Compound	Symmetry	Case	Theory	Remark	Result
baddeleyite-type hafnium oxide	-	barium–titanium defect pair (Ba_Hf–Ti_Hf), charge -3, spin 1/2, about C1 symmetry, nucleus: O with 3 Hf at 2.00 to 2.18 Å, 2.96 Å from the atom with the most spin	HSE06	-	isotropic part of the ¹⁷O hyperfine tensor -4.89 MHz; ¹⁷O anisotropic hfi parameter (A∥ − a)/2 -1.21 MHz; ¹⁷O CQ 3.11 MHz; asymmetry parameter of the electric-field-gradient (EFG) tensor 0.11; integrated spin magnetization in the atom's Voronoi volume 0.007 electrons; Ns↑ − Ns↓ in the atom's PAW sphere 0.001 electrons
quartz (silica)	P3_221, No. 154	zirconium–copper defect pair (Zr_Si–Cu_i), charge 0, spin 1/2, about C1 symmetry, nucleus: O with 1 Si at 1.59 Å and 1 Zr at 1.94 Å, 4.05 Å from the atom with the most spin	DD-PBE0 on HSE06 geometries	this charge is never the stable one	isotropic part of the ¹⁷O hyperfine tensor -13.4 MHz; ¹⁷O anisotropic hfi parameter (A∥ − a)/2 -0.84 MHz; ¹⁷O CQ -2.76 MHz; integrated spin magnetization in the atom's Voronoi volume 0.008 electrons